tetragonal Hf2MoIn [P4/mmm] (at 4 GPa) was studied in optB86b-vdW, where its volume equals 19.2 Å³ per atom.
Within PBE0, monoclinic Mg2Zr3O8 [C2/m] is found to have a volume of 12.9 Å³ per atom.
PtSBr2 [P21/m] (-1% biaxial strain in the (100) plane) was studied in TPSS, where its computed smallest direct gap equals 1.498 eV.
Within DFT (r2SCAN), beta-zirconium monosilicide [Cmcm] (+2% biaxial strain in the (010) plane) is found to have a computed band gap of 0.00 eV. Experimentally, unstrained ZrSi (phase not stated) has a band gap of 0 eV (metallic, no gap).
Within DFT (PBEsol), trigonal Rb2LiIrBr6 [P-3m1] is found to have a bulk modulus of 12 GPa.
Within HSE06+BSE, orthorhombic Ca3MgO4 [Pmmm] is found to have a refractive index at 589 nm with excitons of 1.939.
tetragonal LuRuIn5 [P4/mmm] was studied in LDA+SOC, where its density of states within about 0.2 eV of the Fermi level equals 0.410 states/eV per atom.
monoclinic CrCuTe4 [P2/m] (+3% biaxial strain in the (100) plane) was studied in PBEsol+SOC, where its density of states within about 0.2 eV of the Fermi level equals 0.409 states/eV per atom, its largest spin moment on one atom equals 2.948 μB and its largest orbital moment on one atom, in size equals 0.003 μB.
rhombohedral In4PBiSb2 [R3m] was studied in DFT (PBEsol), where its energy of formation equals -0.03 eV per atom.
Within DFT (PBEsol), orthorhombic La4Pt4SbAs3 [Imm2] is found to have a volume of 22.6 Å³ per atom.
BaRu2S4O2 [C2] was studied in HSEsol (remark: doubtful), where its computed band gap equals 0.49 eV.
Within hybrid DFT (HSE06), SrCuGe2Si [I4mm] is found to have a density of states within about 0.2 eV of the Fermi level of 0.170 states/eV per atom.